Computed values

Task: estimate the HSE06 result for Y₂Pd₆In (P-3m1, No. 164).
Answer: elastic constant C44 8.67 GPa and Poisson's ratio (Hill average) 0.414

Q: What does PBEsol give for Fe₂Co₃Ga (P-3m1, No. 164)?
A: The formation energy is -0.17 eV per atom.